Simulation summary

Task: estimate the DFT (PBEsol) result for NbTaMo [I4mm].
Answer: resistivity times mean free path, ρλ (in the basal plane) 5.626 10⁻¹⁶ Ω m² and resistivity times mean free path, ρλ (along c) 9.151 10⁻¹⁶ Ω m²

Q: What does DFT (PBEsol) give for 3R-CaSi2?
A: The resistivity times mean free path, ρλ (in the basal plane) is 39.14 10⁻¹⁶ Ω m² and the resistivity times mean free path, ρλ (along c) is 35.65 10⁻¹⁶ Ω m².

Q: What does DFT (r2SCAN) give for tetragonal LaC2 [I4/mmm] (+2.4% biaxial strain in the (001) plane, other dimensions held)?
A: The resistivity times mean free path, ρλ (in the basal plane) is 16.06 10⁻¹⁶ Ω m², the resistivity times mean free path, ρλ (along c) is 9.847 10⁻¹⁶ Ω m², the energy relative to the unstrained cell is 12.45 meV/atom and the mean in-plane stress, positive in tension is 4.548 GPa.

Task: estimate the DFT (PBEsol) result for AgTi3 [I4/mmm].
Answer: resistivity times mean free path, ρλ (in the basal plane) 8.262 10⁻¹⁶ Ω m² and resistivity times mean free path, ρλ (along c) 15.67 10⁻¹⁶ Ω m²

Task: estimate the DFT (PBEsol) result for Ti2Ag [I4/mmm] (-1.5% biaxial strain in the (001) plane).
Answer: resistivity times mean free path, ρλ (in the basal plane) 12.65 10⁻¹⁶ Ω m², resistivity times mean free path, ρλ (along c) 10.38 10⁻¹⁶ Ω m², energy relative to the unstrained cell 2.032 meV/atom and mean in-plane stress, positive in tension -1.234 GPa

Q: What does DFT (r2SCAN) give for fluorite-type AuGa2 (+3% uniaxial strain along [001])?
A: The resistivity times mean free path, ρλ (in the basal plane) is 10.97 10⁻¹⁶ Ω m², the resistivity times mean free path, ρλ (along c) is 9.360 10⁻¹⁶ Ω m², the energy relative to the unstrained cell is 2.352 meV/atom and the uniaxial stress, positive in tension is 1.327 GPa.

Task: estimate the DFT (r2SCAN) result for WHfC2 [P-6m2].
Answer: resistivity times mean free path, ρλ (in the basal plane) 14.69 10⁻¹⁶ Ω m² and resistivity times mean free path, ρλ (along c) 7.235 10⁻¹⁶ Ω m²

Task: estimate the r2SCAN+D3(BJ) result for ScP2 [P6/mmm].
Answer: resistivity times mean free path, ρλ (in the basal plane) 6.091 10⁻¹⁶ Ω m² and resistivity times mean free path, ρλ (along c) 15.75 10⁻¹⁶ Ω m²

Q: What does DFT (PBEsol) give for hcp La?
A: The resistivity times mean free path, ρλ (in the basal plane) is 8.962 10⁻¹⁶ Ω m² and the resistivity times mean free path, ρλ (along c) is 7.314 10⁻¹⁶ Ω m².

Task: estimate the DFT (r2SCAN) result for rock-salt NbC [Fm-3m] (-0.75% uniaxial strain along [001]).
Answer: resistivity times mean free path, ρλ (in the basal plane) 7.182 10⁻¹⁶ Ω m², resistivity times mean free path, ρλ (along c) 7.065 10⁻¹⁶ Ω m², energy relative to the unstrained cell 1.245 meV/atom and uniaxial stress, positive in tension -4.891 GPa

Task: estimate the DFT (PBEsol) result for kotulskite (PdTe) (+0.75% biaxial strain in the (0001) plane).
Answer: resistivity times mean free path, ρλ (in the basal plane) 11.49 10⁻¹⁶ Ω m², resistivity times mean free path, ρλ (along c) 6.779 10⁻¹⁶ Ω m², energy relative to the unstrained cell 1.302 meV/atom and mean in-plane stress, positive in tension 1.358 GPa

Q: What does DFT (r2SCAN) give for PtCu3 [Pm-3m] (+1.2% uniaxial strain along [001])?
A: The resistivity times mean free path, ρλ (in the basal plane) is 8.695 10⁻¹⁶ Ω m², the resistivity times mean free path, ρλ (along c) is 9.073 10⁻¹⁶ Ω m², the energy relative to the unstrained cell is 0.535 meV/atom and the uniaxial stress, positive in tension is 1.215 GPa.

Q: What does DFT (PBEsol) give for LaCu2 [P6/mmm] (+1.6% uniaxial strain along [0001])?
A: The resistivity times mean free path, ρλ (in the basal plane) is 9.616 10⁻¹⁶ Ω m², the resistivity times mean free path, ρλ (along c) is 15.49 10⁻¹⁶ Ω m², the energy relative to the unstrained cell is 0.948 meV/atom and the uniaxial stress, positive in tension is 0.755 GPa.

Q: What does DFT (r2SCAN) give for hcp Sc [P63/mmc]?
A: The resistivity times mean free path, ρλ (in the basal plane) is 15.03 10⁻¹⁶ Ω m² and the resistivity times mean free path, ρλ (along c) is 5.077 10⁻¹⁶ Ω m².

Q: What does DFT (PBEsol) give for fluorite-type AuIn2 (+1.6% biaxial strain in the (001) plane)?
A: The resistivity times mean free path, ρλ (in the basal plane) is 10.96 10⁻¹⁶ Ω m², the resistivity times mean free path, ρλ (along c) is 11.77 10⁻¹⁶ Ω m², the energy relative to the unstrained cell is 2.270 meV/atom and the mean in-plane stress, positive in tension is 1.307 GPa.

Task: estimate the WC result for Ir (-1.5% biaxial strain in the (001) plane).
Answer: resistivity times mean free path, ρλ (in the basal plane) 3.711 10⁻¹⁶ Ω m² and resistivity times mean free path, ρλ (along c) 3.421 10⁻¹⁶ Ω m²

Q: What does DFT (PBEsol) give for ScC2 [P6/mmm]?
A: The resistivity times mean free path, ρλ (in the basal plane) is 8.025 10⁻¹⁶ Ω m² and the resistivity times mean free path, ρλ (along c) is 5.556 10⁻¹⁶ Ω m².

Task: estimate the DFT (PBEsol) result for YGa2 [P6/mmm] (at 4 GPa).
Answer: resistivity times mean free path, ρλ (in the basal plane) 12.73 10⁻¹⁶ Ω m² and resistivity times mean free path, ρλ (along c) 19.02 10⁻¹⁶ Ω m²

Q: What does DFT (r2SCAN) give for NbP [P-6m2]?
A: The resistivity times mean free path, ρλ (in the basal plane) is 54.90 10⁻¹⁶ Ω m² and the resistivity times mean free path, ρλ (along c) is 32.57 10⁻¹⁶ Ω m².

Task: estimate the DFT (PBE) result for B1 TaC (+3.6% uniaxial strain along [001]).
Answer: resistivity times mean free path, ρλ (in the basal plane) 7.104 10⁻¹⁶ Ω m², resistivity times mean free path, ρλ (along c) 7.417 10⁻¹⁶ Ω m², energy relative to the unstrained cell 24.94 meV/atom and uniaxial stress, positive in tension 19.98 GPa

Task: estimate the DFT (PBEsol) result for hexagonal WC [P-6m2] (+3% biaxial strain in the (0001) plane, other dimensions held).
Answer: resistivity times mean free path, ρλ (in the basal plane) 21.45 10⁻¹⁶ Ω m², resistivity times mean free path, ρλ (along c) 33.23 10⁻¹⁶ Ω m², energy relative to the unstrained cell 52.66 meV/atom and mean in-plane stress, positive in tension 25.31 GPa

Q: What does DFT (PBEsol) give for γ-MoC [P-6m2] (at 10 GPa)?
A: The resistivity times mean free path, ρλ (in the basal plane) is 14.85 10⁻¹⁶ Ω m² and the resistivity times mean free path, ρλ (along c) is 18.02 10⁻¹⁶ Ω m².

Task: estimate the DFT (PBE) result for Al [Fm-3m] (+1.6% biaxial strain in the (111) plane, other dimensions held).
Answer: resistivity times mean free path, ρλ (in the basal plane) 4.939 10⁻¹⁶ Ω m² and resistivity times mean free path, ρλ (along c) 5.040 10⁻¹⁶ Ω m²

Task: estimate the DFT (r2SCAN) result for HfNbC2 [P4/mmm] (1 + 1 superlattice).
Answer: resistivity times mean free path, ρλ (in the basal plane) 10.86 10⁻¹⁶ Ω m², resistivity times mean free path, ρλ (along c) 8.980 10⁻¹⁶ Ω m², Poisson's ratio (Hill average) 0.196, longitudinal speed of sound in a polycrystal 7.353 km/s, transverse speed of sound in a polycrystal 4.521 km/s and elastic Debye temperature 652.1 K

Q: What does rVV10 give for B2 CoAl [Pm-3m] (-1.5% biaxial strain in the (001) plane, other dimensions held)?
A: The resistivity times mean free path, ρλ (in the basal plane) is 18.07 10⁻¹⁶ Ω m², the resistivity times mean free path, ρλ (along c) is 15.02 10⁻¹⁶ Ω m², the energy relative to the unstrained cell is 7.102 meV/atom and the mean in-plane stress, positive in tension is -6.637 GPa.

Task: estimate the DFT (PBEsol) result for hcp Ag.
Answer: resistivity times mean free path, ρλ (in the basal plane) 7.936 10⁻¹⁶ Ω m² and resistivity times mean free path, ρλ (along c) 8.750 10⁻¹⁶ Ω m²

Task: estimate the AM05 result for alpha-Ti.
Answer: resistivity times mean free path, ρλ (in the basal plane) 12.44 10⁻¹⁶ Ω m² and resistivity times mean free path, ρλ (along c) 9.822 10⁻¹⁶ Ω m²

Task: estimate the DFT (r2SCAN) result for Ru3Cu [P-6m2].
Answer: resistivity times mean free path, ρλ (in the basal plane) 5.488 10⁻¹⁶ Ω m² and resistivity times mean free path, ρλ (along c) 9.604 10⁻¹⁶ Ω m²

Q: What does WC give for Li [Im-3m] (-4.5% biaxial strain in the (001) plane, other dimensions held)?
A: The resistivity times mean free path, ρλ (in the basal plane) is 8.803 10⁻¹⁶ Ω m², the resistivity times mean free path, ρλ (along c) is 8.845 10⁻¹⁶ Ω m², the energy relative to the unstrained cell is 6.907 meV/atom and the mean in-plane stress, positive in tension is -1.469 GPa.

Task: estimate the DFT (PBEsol) result for V [Im-3m] (+1% biaxial strain in the (001) plane).
Answer: resistivity times mean free path, ρλ (in the basal plane) 3.442 10⁻¹⁶ Ω m², resistivity times mean free path, ρλ (along c) 3.318 10⁻¹⁶ Ω m², energy relative to the unstrained cell 1.795 meV/atom and mean in-plane stress, positive in tension 2.443 GPa

Q: What does DFT (PBEsol) give for W (-2% biaxial strain in the (111) plane)?
A: The resistivity times mean free path, ρλ (in the basal plane) is 7.458 10⁻¹⁶ Ω m², the resistivity times mean free path, ρλ (along c) is 7.489 10⁻¹⁶ Ω m², the energy relative to the unstrained cell is 22.00 meV/atom and the mean in-plane stress, positive in tension is -11.46 GPa.

Task: estimate the DFT (PBEsol) result for Ba2N [R-3m] (-2.4% biaxial strain in the (0001) plane).
Answer: resistivity times mean free path, ρλ (in the basal plane) 18.53 10⁻¹⁶ Ω m², resistivity times mean free path, ρλ (along c) 100.6 10⁻¹⁶ Ω m², energy relative to the unstrained cell 7.228 meV/atom and mean in-plane stress, positive in tension -1.587 GPa